Computed values

anatase TiO2 with 1 Pb for Ti and 2 Ta for Ti in 8 formula units, lowest arrangement found, stress-free, space group P2, the ideal anatase cell's axes a ≤ b; r2SCAN+rVV10 (remark: this method missed its lab check; functionals disagree on how polar it is); frequency of the a-polarised soft phonon: 115 cm-1; frequency of the soft mode polarized along b: 115 cm-1; c-axis soft-mode frequency: 254 cm-1; soft-mode fraction of the ionic dielectric constant along a: 0.10; proportion of the ionic dielectric response along b arising from the soft phonon: 0.10; fraction of the c-axis ionic permittivity due to the soft mode: 0.32
gas-phase reaction HfCp2Me2 + NH3 → HfCpMe2(NH2) + CpH; CCSD(T)//PBE0-D3(BJ) (remark: not checked against measurements; the barrier from the reactants' complex may be much higher); H_TS − ΣH(separated reactants) at 298 K, one step: 146.5 kJ mol⁻¹